{"formula": "TiSnS4", "sg": "P2/m, monoclinic", "case": "two-dimensional (2D) nanosheet, layer count 1", "xc": "PBE+D3(BJ)", "ionisation energy [eV]": 6.3}
{"formula": "L12 PtNi3", "case": "Pd atom occupying a Pt lattice site (PdPt), 1 in every 8 substituted", "xc": "PBE", "substitutional energy [eV]": 0.4}
{"formula": "InAl3AsBi3", "sg": "Cm, monoclinic", "xc": "PBEsol", "mean atomic volume [Å3/atom]": 31}
{"formula": "Si6GeC5", "sg": "P31m", "case": "neutral Ge-on-C antisite (site 1 of 2), 36-atom cell, from the pure elements", "xc": "SevenNet-l3i5+D3(BJ) (machine-learned potential)", "defect formation enthalpy ΔH_f [eV]": 3.5}
{"formula": "GaAl2PAs2", "sg": "Imm2, orthorhombic", "case": "(010) slab, 12.0 Å thick film", "xc": "RPBE+D3", "CBM depth below vacuum [eV]": 4.0}
{"formula": "rock-salt hafnium nitride", "case": "neutral C interstitial (C_i), calculated in a cell of 32 atoms", "xc": "PBE", "largest displacement of a host atom [angstrom]": 1.399}
{"formula": "NaMgBO3", "sg": "C2/c, monoclinic", "case": "neutral missing O atom (VO) (5-fold site), calculated in a cell of 36 atoms", "xc": "r2SCAN", "calculated widest gap in the density of states around E_F [eV]": 3.257, "calculated gap between the highest occupied and lowest unoccupied levels [eV]": 3.257}
{"formula": "L12 ScAl3", "sg": "Pm-3m", "case": "(111) surface, 9.4 Å film", "xc": "LDA", "remark": "doubtful", "DOS near E_F (about ±0.2 eV) [states/eV per atom]": 0.500}